{"formula": "bcc Mo symmetric tilt Σ9 (221)/[1-10] GB with Cl solute", "case": "one solute atom per 0.89 nm²", "xc": "RPBE", "remark": "only its sign in r2SCAN was checked against measurements", "Rice-Wang change in the work of separation per solute atom (negative if embrittling) (solute left where the cleavage finds it) [eV]": -4.03}
{"formula": "H in the symmetric tilt Σ3(111)/[1-10] GB of fcc Cu", "case": "one solute atom per 0.66 nm²", "xc": "DFT-PBEsol", "remark": "only its sign in r2SCAN was checked against measurements", "Rice-Wang change in the work of separation per solute atom (negative if embrittling) (solute at its most stable site on either fracture surface) [eV]": -0.67}
{"formula": "Ti at the symmetric [1-100] tilt grain boundary with (11-21) boundary plane in hcp Ru", "case": "one solute atom per 0.84 nm²", "xc": "RPBE", "remark": "only its sign in r2SCAN was checked against measurements", "Rice-Wang change in the work of separation per solute atom (negative if embrittling) (solute left where the cleavage finds it) [eV]": -0.14}